DFT-PBEsol predicts that InCoF6 in R-3 has a calculated band gap of 0.00 eV.